In experiments on MnBr2 (trigonal, P-3m1), the formation enthalpy is -379 kJ/mol (298 K). According to r2SCAN+U+rVV10, manganese bromide (space group I-42d, tetragonal) has a formation energy of -1.17 eV/atom.